DFT results

With r2SCAN+rVV10, we obtain for a shorted capacitor of wurtzite AlN (0001) between Co-ended CoSi2(001) electrodes (8 cation planes thick, fluorite-type CoSi2 strained to fit the film, abrupt single-domain model) (remark: not checked against measurements; an electrode reconstructed) an out-of-plane zero-field polarization of the structure in the film's middle (counted from the layered hexagonal structure) of 131.4 μC/cm², an electric displacement field in the film's middle of 128.0 μC/cm² and an out-of-plane strain in the film's middle (relative to the bulk at the same in-plane lattice) of -0.3 %.

Calculations on a shorted FeCAP made of (001)-oriented Pca21 Hf0.5Zr0.5O2 and W(110) electrodes (t = 8 cation layers, ordered alloy, bcc W strained to film, monodomain, abrupt interfaces, P = 0 for cubic fluorite, +1/2 N per outermost cation at top interface, P up (toward top)) with r2SCAN+rVV10 (remark: not checked against measurements) yield an out-of-plane zero-field polarization of the structure in the film's middle (counted from cubic fluorite) of 58.0 μC/cm², an electric displacement field in the film's middle of 58.6 μC/cm², an out-of-plane strain in the film's middle (relative to the bulk at the same in-plane lattice) of -0.2 % and a mean out-of-plane polar cation-anion offset in the bulk of 0.29 Å.

Calculations on a shorted ferroelectric capacitor of (001)-oriented ZrO2 (space group Pca2_1) with LaO-terminated LaNiO3(001) electrodes (8 cation planes thick, cubic perovskite LaNiO3 strained to fit the film, abrupt single-domain model, polarization counted from cubic fluorite) with r2SCAN+rVV10 (remark: not checked against measurements; the electrode is strained by up to 5.7%; an electrode reconstructed) yield an out-of-plane zero-field polarization of the structure in the film's middle (counted from cubic fluorite) of 51.4 μC/cm², an electric displacement field in the film's middle of 50.6 μC/cm² and an out-of-plane strain in the film's middle (relative to the bulk at the same in-plane lattice) of 0.1 %.

With r2SCAN+rVV10, we obtain for the NbN/o-HfO2/NbN stack in short circuit ((001)-oriented Pca2_1 film, Nb-terminated (111) electrodes) (tFE = 8 cation layers, B1-NbN strained to the FE lattice, abrupt monodomain model, P vs. cubic fluorite) (remark: not checked against measurements) an out-of-plane zero-field polarization of the structure in the film's middle (counted from cubic fluorite) of 61.0 μC/cm², an electric displacement field in the film's middle of 62.6 μC/cm², an out-of-plane strain in the film's middle (relative to the bulk at the same in-plane lattice) of -0.3 % and a mean out-of-plane polar cation-anion offset in the bulk of 0.29 Å.

With r2SCAN+rVV10, we obtain for t-ZrO2(100) (space group P42/nmc) between Si-terminated CoSi2(001) electrodes in short circuit (8 cation planes thick, clamped to the polar phase's lattice, pseudocubic indices, fourfold axis in the plane along the polar phase's long axis, fluorite-type CoSi2 strained to fit the film, abrupt single-domain model) (remark: not checked against measurements; the film's middle turned polar) an out-of-plane zero-field polarization of the structure in the film's middle (counted from cubic fluorite) of 0.0 μC/cm², an electric displacement field in the film's middle of 0.0 μC/cm² and an out-of-plane strain in the film's middle (relative to the bulk at the same in-plane lattice) of -0.1 %.

Calculations on a shorted capacitor of polar (Pca21) Hf0.5Zr0.5O2 (001) between Mo(110) electrodes (8 cation planes thick, ordered alloy, at -2% biaxial strain, bcc Mo strained to fit the film, abrupt single-domain model, polarization counted from cubic fluorite) with r2SCAN+rVV10 (remark: not checked against measurements) yield an out-of-plane zero-field polarization of the structure in the film's middle (counted from cubic fluorite) of 62.3 μC/cm², an electric displacement field in the film's middle of 62.5 μC/cm², an out-of-plane strain in the film's middle (relative to the bulk at the same in-plane lattice) of -0.1 % and a mean out-of-plane polar cation-anion offset in the bulk of 0.30 Å.

With r2SCAN+rVV10, we obtain for a shorted FeCAP made of (111)-oriented Pca21 Hf0.5Zr0.5O2 and Ru(0001) electrodes (6 cation planes thick, ordered alloy, hcp Ru strained to fit the film, abrupt single-domain model, polarization counted from cubic fluorite, with 1/2 O removed and 1/2 F added for each outermost cation at its top interface, polarized toward the top interface) (remark: not checked against measurements) an out-of-plane zero-field polarization of the structure in the film's middle (counted from cubic fluorite) of 33.3 μC/cm², an electric displacement field in the film's middle of 33.6 μC/cm², an out-of-plane strain in the film's middle (relative to the bulk at the same in-plane lattice) of 0.0 % and a mean out-of-plane polar cation-anion offset in the bulk of 0.17 Å.

Calculations on a polar tetragonal (P4mm) PbTiO3(001) slab between the (001) faces of two short-circuited platinum electrodes (17 cation planes thick, ending in TiO2, fcc Pt strained to fit the film, abrupt single-domain model, with Nb in place of all the outermost cations at its top interface, polarized toward the top interface) with r2SCAN+rVV10 (remark: not checked against measurements) yield an out-of-plane zero-field polarization of the structure in the film's middle of 90.3 μC/cm², an electric displacement field in the film's middle of 90.1 μC/cm², an out-of-plane strain in the film's middle (relative to the bulk at the same in-plane lattice) of -0.2 % and a mean out-of-plane polar cation-anion offset in the bulk of 0.41 Å.

With r2SCAN+rVV10, we obtain for a polar tetragonal (P4mm) BaTiO3(001) slab between the (001) faces of two short-circuited platinum electrodes (13 cation planes thick, ending in TiO2, fcc Pt strained to fit the film, abrupt single-domain model) (remark: not checked against measurements; carriers spilled into the film in r2SCAN+rVV10, so barriers and fields reflect a pinned band edge, not the interface) an out-of-plane zero-field polarization of the structure in the film's middle of 21.4 μC/cm² and an electric displacement field in the film's middle of 20.3 μC/cm².

Calculations on a shorted FeCAP made of (001)-oriented Pca21 Hf0.5Zr0.5O2 and Ni(110) electrodes (tFE = 8 cation layers, ordered alloy, Ni (FCC) strained to match the FE, single domain, abrupt metal/FE interfaces, P = 0 for cubic fluorite) with r2SCAN+rVV10 (remark: not checked against measurements) yield an out-of-plane zero-field polarization of the structure in the film's middle (counted from cubic fluorite) of 63.4 μC/cm², an electric displacement field in the film's middle of 65.0 μC/cm², an out-of-plane strain in the film's middle (relative to the bulk at the same in-plane lattice) of -0.4 % and a mean out-of-plane polar cation-anion offset in the bulk of 0.29 Å.

With r2SCAN+rVV10, we obtain for the ZrN/o-ZrO2/ZrN stack in short circuit ((001)-oriented Pca2_1 film, Zr-terminated (111) electrodes) (tFE = 8 cation layers, B1-ZrN strained to the FE lattice, abrupt monodomain model, P vs. cubic fluorite) (remark: not checked against measurements; the electrode is strained by up to 6.2%; a band edge is near the Fermi level in r2SCAN+rVV10, so carriers may spill into the film) an out-of-plane zero-field polarization of the structure in the film's middle (counted from cubic fluorite) of 47.8 μC/cm² and an electric displacement field in the film's middle of 46.7 μC/cm².

With r2SCAN+rVV10, we obtain for a wurtzite-phase Al0.67Sc0.33N (0001) layer between two grounded Ti-terminated TiN (111) contacts (8 cation planes thick, ordered alloy with zigzag chains of the rarer cation, at +1% biaxial strain, rock-salt TiN strained to fit the film, abrupt single-domain model) (remark: not checked against measurements) an out-of-plane zero-field polarization of the structure in the film's middle (counted from the layered hexagonal structure) of 106.4 μC/cm², an electric displacement field in the film's middle of 109.5 μC/cm², an out-of-plane strain in the film's middle (relative to the bulk at the same in-plane lattice) of 0.9 % and a mean out-of-plane polar cation-anion offset in the bulk of 0.47 Å.

Calculations on a tetragonal P4mm BaTiO3(001) slab between two TiC(001) contacts held at the same potential (17 cation planes thick, ending in BaO, rock-salt TiC strained to fit the film, abrupt single-domain model) with r2SCAN+rVV10 (remark: not checked against measurements; the electrode is strained by up to 8.2%; carriers spilled into the film in r2SCAN+rVV10, so barriers and fields reflect a pinned band edge, not the interface) yield an out-of-plane zero-field polarization of the structure in the film's middle of 36.0 μC/cm² and an electric displacement field in the film's middle of 36.5 μC/cm².

With r2SCAN+rVV10, we obtain for a shorted capacitor of tetragonal (P4mm) PbTiO3 (001) between SrO-ended SrRuO3(001) electrodes (17 cation planes thick, ending in TiO2, cubic perovskite SrRuO3 strained to fit the film, abrupt single-domain model, with Zr in place of all the outermost cations at its top interface, polarized toward the top interface) (remark: not checked against measurements; a band edge is near the Fermi level in r2SCAN+rVV10, so carriers may spill into the film) an out-of-plane zero-field polarization of the structure in the film's middle of 63.1 μC/cm².

With r2SCAN+rVV10, we obtain for a shorted capacitor of tetragonal (P4mm) BaTiO3 (001) between LaO-ended LaNiO3(001) electrodes (17 cation planes thick, ending in TiO2, cubic perovskite LaNiO3 strained to fit the film, abrupt single-domain model) (remark: not checked against measurements; carriers spilled into the film in r2SCAN+rVV10, so barriers and fields reflect a pinned band edge, not the interface) an out-of-plane zero-field polarization of the structure in the film's middle of 19.3 μC/cm² and an electric displacement field in the film's middle of 18.2 μC/cm².

Calculations on a shorted capacitor of tetragonal (P4mm) BaTiO3 (001) between V(001) electrodes (16 cation planes thick, ending in TiO2 below and BaO above, bcc V strained to fit the film, abrupt single-domain model, polarized away from the top interface, reached by spontaneous reversal from the opposite polarity) with r2SCAN+rVV10 (remark: not checked against measurements; the electrode is strained by up to 5.9%; carriers spilled into the film in r2SCAN+rVV10, so barriers and fields reflect a pinned band edge, not the interface) yield an out-of-plane zero-field polarization of the structure in the film's middle of 36.5 μC/cm² and an electric displacement field in the film's middle of 37.1 μC/cm².

Calculations on a shorted capacitor of tetragonal (P4mm) PbTiO3 (001) between TiN(001) electrodes (17 cation planes thick, ending in TiO2, rock-salt TiN strained to fit the film, abrupt single-domain model) with r2SCAN+rVV10 (remark: not checked against measurements; the electrode is strained by up to 8.1%; carriers spilled into the film in r2SCAN+rVV10, so barriers and fields reflect a pinned band edge, not the interface) yield an out-of-plane zero-field polarization of the structure in the film's middle of 79.6 μC/cm².

Calculations on a shorted capacitor of wurtzite AlN (0001) between Ti-ended TiN(111) electrodes (16 cation planes thick, rock-salt TiN strained to fit the film, abrupt single-domain model) with r2SCAN+rVV10 (remark: not checked against measurements) yield an out-of-plane zero-field polarization of the structure in the film's middle (counted from the layered hexagonal structure) of 135.6 μC/cm², an out-of-plane strain in the film's middle (relative to the bulk at the same in-plane lattice) of 0.0 % and a mean out-of-plane polar cation-anion offset in the bulk of 0.59 Å.

With r2SCAN+rVV10, we obtain for a short-circuited capacitor of tetragonal P4mm BaTiO3(001) with Ru-terminated RuAl(001) electrodes (17-cation-layer film, TiO2 termination, CsCl-structured RuAl strained to the film lattice, abrupt monodomain model) (remark: not checked against measurements; the electrode is strained by up to 5.9%; carriers spilled into the film in r2SCAN+rVV10, so barriers and fields reflect a pinned band edge, not the interface) an out-of-plane zero-field polarization of the structure in the film's middle of 26.1 μC/cm² and an electric displacement field in the film's middle of 25.1 μC/cm².

Calculations on a shorted capacitor of wurtzite Al0.67Sc0.33N (0001) between Pt(111) electrodes (8 cation planes thick, ordered alloy with zigzag chains of the rarer cation, fcc Pt strained to fit the film, abrupt single-domain model, with 1/3 N removed and 1/3 O added for each outermost cation at its top interface, polarized toward the top interface) with r2SCAN+rVV10 (remark: not checked against measurements) yield an out-of-plane zero-field polarization of the structure in the film's middle (counted from the layered hexagonal structure) of 104.2 μC/cm², an electric displacement field in the film's middle of 103.3 μC/cm², an out-of-plane strain in the film's middle (relative to the bulk at the same in-plane lattice) of -0.2 % and a mean out-of-plane polar cation-anion offset in the bulk of 0.50 Å.

With r2SCAN+rVV10, we obtain for a wurtzite-phase Al0.67Sc0.33N (0001) layer between two grounded Rh-terminated RhAl (001) contacts (8 cation layers thick, ordered alloy with zigzag minority-cation chains, CsCl-type RhAl strained to match the film, abrupt interfaces, single domain) (remark: not checked against measurements; the electrode is strained by up to 5.3%) an out-of-plane zero-field polarization of the structure in the film's middle (counted from the layered hexagonal structure) of 100.0 μC/cm², an electric displacement field in the film's middle of 97.3 μC/cm² and an out-of-plane strain in the film's middle (relative to the bulk at the same in-plane lattice) of -0.6 %.

With r2SCAN+rVV10, we obtain for a polar tetragonal (P4mm) BaTiO3(001) slab between the (001) faces of two short-circuited iron electrodes (tFE = 17 cation layers, TiO2-terminated, BCC Fe strained to the ferroelectric's lattice, sharp interfaces, single domain) (remark: not checked against measurements; carriers spilled into the film in r2SCAN+rVV10, so barriers and fields reflect a pinned band edge, not the interface) an out-of-plane zero-field polarization of the structure in the film's middle of 30.8 μC/cm² and an electric displacement field in the film's middle of 30.4 μC/cm².

Calculations on a (0001) slab of AlN in the wurtzite structure between the SrO faces of shorted SrIrO3(001) electrodes (t = 8 cation planes, SrIrO3 (Pm-3m perovskite) strained to film, abrupt, single-domain) with r2SCAN+rVV10 (remark: not checked against measurements; an electrode reconstructed; carriers spilled into the film in r2SCAN+rVV10, so barriers and fields reflect a pinned band edge, not the interface) yield an out-of-plane zero-field polarization of the structure in the film's middle (counted from the layered hexagonal structure) of 125.6 μC/cm² and an electric displacement field in the film's middle of 118.3 μC/cm².

With r2SCAN+rVV10, we obtain for a wurtzite-phase Al0.67Sc0.33N (0001) layer between two grounded V-terminated VN (111) contacts (idealized single-domain stack with sharp interfaces, film of 8 cation planes with minority cations ordered in zigzag chains, its in-plane lattice imposed on VN (NaCl prototype)) (remark: not checked against measurements; an electrode reconstructed) an out-of-plane zero-field polarization of the structure in the film's middle (counted from the layered hexagonal structure) of 110.7 μC/cm², an electric displacement field in the film's middle of 113.0 μC/cm² and an out-of-plane strain in the film's middle (relative to the bulk at the same in-plane lattice) of 0.5 %.

Calculations on a wurtzite GaN(0001) film sandwiched between two Mo(110) electrodes under short-circuit boundary conditions (thickness 8 cation planes, bcc-Mo strained in plane to the ferroelectric, atomically sharp interfaces, monodomain) with r2SCAN+rVV10 (remark: not checked against measurements; a band edge is near the Fermi level in r2SCAN+rVV10, so carriers may spill into the film) yield an out-of-plane zero-field polarization of the structure in the film's middle (counted from the layered hexagonal structure) of 136.6 μC/cm² and an electric displacement field in the film's middle of 139.9 μC/cm².

Calculations on a wurtzite-phase Al0.75Y0.25N (0001) layer between two grounded Si-terminated CoSi2 (111) contacts (8 cation planes thick, ordered alloy with zigzag chains of the rarer cation, fluorite-type CoSi2 strained to fit the film, abrupt single-domain model) with r2SCAN+rVV10 (remark: not checked against measurements; an electrode reconstructed) yield an out-of-plane zero-field polarization of the structure in the film's middle (counted from the layered hexagonal structure) of 116.3 μC/cm², an electric displacement field in the film's middle of 117.8 μC/cm² and an out-of-plane strain in the film's middle (relative to the bulk at the same in-plane lattice) of 0.2 %.

With r2SCAN+rVV10, we obtain for ferroelectric orthorhombic (Pca2_1) Hf0.5Zr0.5O2(111) sandwiched between short-circuited N-terminated VN(111) electrodes (NaCl-type VN strained onto a cation-ordered film of 6 cation planes, sharp-interface monodomain model, polarization relative to the cubic CaF₂-type structure) (remark: not checked against measurements; the electrode is strained by up to 6.9%; an electrode reconstructed) an out-of-plane zero-field polarization of the structure in the film's middle (counted from cubic fluorite) of 29.5 μC/cm², an electric displacement field in the film's middle of 29.0 μC/cm² and an out-of-plane strain in the film's middle (relative to the bulk at the same in-plane lattice) of 0.0 %.

With r2SCAN+rVV10, we obtain for a shorted capacitor of polar (Pca21) HfO2 (001) between Ta-ended TaC(111) electrodes (8 cation planes thick, rock-salt TaC strained to fit the film, abrupt single-domain model, polarization counted from cubic fluorite) (remark: not checked against measurements) an out-of-plane zero-field polarization of the structure in the film's middle (counted from cubic fluorite) of 60.4 μC/cm², an electric displacement field in the film's middle of 62.0 μC/cm², an out-of-plane strain in the film's middle (relative to the bulk at the same in-plane lattice) of -0.3 % and a mean out-of-plane polar cation-anion offset in the bulk of 0.29 Å.

Calculations on a shorted FeCAP made of (001)-oriented Pca21 ZrO2 and Nb(110) electrodes (8 cation layers thick, bcc Nb strained to match the film, single domain with abrupt interfaces, polarization relative to cubic fluorite) with r2SCAN+rVV10 (remark: not checked against measurements) yield an out-of-plane zero-field polarization of the structure in the film's middle (counted from cubic fluorite) of 50.7 μC/cm², an electric displacement field in the film's middle of 49.9 μC/cm², an out-of-plane strain in the film's middle (relative to the bulk at the same in-plane lattice) of 0.0 % and a mean out-of-plane polar cation-anion offset in the bulk of 0.29 Å.

With r2SCAN+rVV10, we obtain for a shorted capacitor of tetragonal (P4mm) BaTiO3 (001) between SrO-ended SrRuO3(001) electrodes (21 cation planes thick, ending in TiO2, cubic perovskite SrRuO3 strained to fit the film, abrupt single-domain model) (remark: not checked against measurements) an out-of-plane zero-field polarization of the structure in the film's middle of 25.0 μC/cm², an electric displacement field in the film's middle of 23.9 μC/cm², an out-of-plane strain in the film's middle (relative to the bulk at the same in-plane lattice) of -0.8 % and a mean out-of-plane polar cation-anion offset in the bulk of 0.14 Å.

Calculations on the MoN/o-Hf0.5Zr0.5O2/MoN stack in short circuit ((111)-oriented Pca2_1 film, N-terminated (0001) electrodes) (monodomain ordered-alloy ferroelectric 6 cation layers thick, NiAs-type MoN constrained to its in-plane lattice, abrupt interfaces, polarization with respect to Fm-3m fluorite) with r2SCAN+rVV10 (remark: not checked against measurements; the electrode is strained by up to 5.4%; an electrode reconstructed) yield an out-of-plane zero-field polarization of the structure in the film's middle (counted from cubic fluorite) of 27.0 μC/cm², an electric displacement field in the film's middle of 26.0 μC/cm² and an out-of-plane strain in the film's middle (relative to the bulk at the same in-plane lattice) of 0.1 %.

With r2SCAN+rVV10, we obtain for a Pca2_1-phase Hf0.5Zr0.5O2(001) slab between two NbN(001) contacts held at the same potential (NaCl-type NbN strained onto a cation-ordered film of 8 cation planes, sharp-interface monodomain model, polarization relative to the cubic CaF₂-type structure) (remark: not checked against measurements; the electrode is strained by up to 6.6%; the film became distorted at an interface) an out-of-plane zero-field polarization of the structure in the film's middle (counted from cubic fluorite) of 43.0 μC/cm², an electric displacement field in the film's middle of 40.9 μC/cm² and an out-of-plane strain in the film's middle (relative to the bulk at the same in-plane lattice) of 0.3 %.